First-principles data

Ni3RhIr2 [Fddd]
functional: r2SCAN
net μ_spin (SOC): 0.79 μB per formula unit

AlMn3Hf2 [P63/mmc]
functional: r2SCAN
calculated Eg: 0.00 eV

In3Au4Ag2 [C2/m]
functional: r2SCAN
mean Ag Bader volume: 19.1 Å³
mean Au Bader volume: 22.2 Å³
mean In Bader volume: 17.7 Å³

RbBr2F11 [I4/mcm]
functional: r2SCAN+SOC
spin-splitting energy ΔE (VB): 0.00 meV
spin-splitting parameter α of the valence band: 0.00 eV Å
spin-orbit-induced spin splitting in the conduction band: 0.00 meV
conduction band spin splitting parameter αc: 0.00 eV Å

CuNaS2 [Pnnm]
functional: r2SCAN
per-atom electron population of the occupied Cu(3d) states: 9.5
barycentre of the filled part of the Cu 3d band referenced to the valence band edge Ev: -2.90 eV
per-atom electron population of the occupied S(3p) states: 4.8
barycentre of the filled part of the S 3p band referenced to the valence band edge Ev: -2.18 eV

Au2AgF8 [P-1]
functional: r2SCAN+rVV10
E_above_hull: 15 meV per atom
atomization energy per atom: 2.86 eV atom⁻¹
calculated density: 6.92 g/cm^3
formation energy per atom including spin-orbit coupling: -1.260 eV atom⁻¹

K2CuH2F8 [P21/c]
functional: r2SCAN
magnitude of CQ(Cu): 50.9 MHz
highest ν_NQR(Cu): 25.5 MHz
principal EFG component Vzz at the H site: 2.63 ×10²¹ V/m²
electric field gradient asymmetry η at the hydrogen nucleus: 0.02
magnitude of CQ(H): 0.182 MHz
highest ν_NQR(H): 0.137 MHz

Ag2YSr [P4/mmm]
functional: r2SCAN
principal EFG component Vzz at the Sr site: -4.27 ×10²¹ V/m²
electric field gradient asymmetry η at the strontium nucleus: 0.00
magnitude of CQ(Sr): 31.5 MHz
highest ν_NQR(Sr): 5.25 MHz
principal EFG component Vzz at the Y site: 2.95 ×10²¹ V/m²
electric field gradient asymmetry η at the yttrium nucleus: 0.00

Pd4CuSb [Cmmm]
functional: r2SCAN
DOS(EF) (with SOC): 0.41 per eV per atom

SnIn2La9 [P4/mmm], 119Sn Mössbauer spectrum
functional: r2SCAN
tin isomer shift referenced to SnO2 or CaSnO3: 1.78 mm/s
Sn Mössbauer ΔEQ: -0.01 mm/s

Ag2Zr3 [I4/mmm]
functional: r2SCAN
product of resistivity and electron mean free path along the least favourable axis: 28.6 ×10⁻¹⁶ Ω m²

TiCrC [P-62m]
functional: r2SCAN
elastic tensor component C11: 508 GPa
elastic tensor component C12: 146 GPa
elastic tensor component C13: 120 GPa
elastic tensor component C33: 502 GPa
elastic tensor component C44: 196 GPa

SnAg3Se3 [R-3]
functional: r2SCAN
ΔEf: -0.18 eV atom⁻¹

InNaSe2 [R-3m]
functional: r2SCAN
in-plane (ab) hole effective mass: 0.52 mₑ
c-axis hole effective mass: 4.5 mₑ

Ru4FeHf3 [P4/mmm]
functional: r2SCAN
mean Hf Bader volume: 12.6 Å³
mean Fe Bader volume: 11.4 Å³
mean Ru Bader volume: 19.7 Å³

Na6Ge2Se7 [C2/c]
functional: r2SCAN+rVV10
mean Na Bader volume: 10.5 Å³
mean Ge Bader volume: 15.4 Å³
mean Se Bader volume: 41.9 Å³

VNaK2OF5 [I4mm]
functional: r2SCAN+U
energy separation between the spin-up and spin-down valence band maxima: 2.41 eV
conduction band edge splitting ΔEc between spin channels: 0.78 eV

MgSb2F12 [C2]
functional: r2SCAN+rVV10
me*: 0.77 mₑ

HfWB2 [Amm2]
functional: r2SCAN
DOS(EF) (with SOC): 0.15 per eV per atom
cohesive energy including spin-orbit coupling: 7.20 eV atom⁻¹

SnAuLa4 [P21/m]
functional: r2SCAN
ΔEf: -0.64 eV atom⁻¹

GdNa3I6 [C2]
functional: HSE06
calculated Eg: 4.00 eV

Co3YBa4O12 [Cm]
functional: r2SCAN+U
elastic tensor component C44: 30.8 GPa
elastic tensor component C55: 31.4 GPa
elastic tensor component C66: 66.1 GPa
elastic tensor component C15: 5.5 GPa
elastic tensor component C25: -1.5 GPa
elastic tensor component C35: -2.7 GPa

AgFr2F6 [I4/mmm]
functional: r2SCAN
effective mass of electrons in the (001) plane: 23 mₑ
electron effective mass along c: 12 mₑ

CaKI2Br [P21/m]
functional: r2SCAN+rVV10
magnitude of CQ(Ca): 1.27 MHz
highest ν_NQR(Ca): 0.262 MHz
principal EFG component Vzz at the Br site: 6.38 ×10²¹ V/m²
electric field gradient asymmetry η at the bromine nucleus: 0.24
magnitude of CQ(Br): 47.6 MHz
highest ν_NQR(Br): 24.0 MHz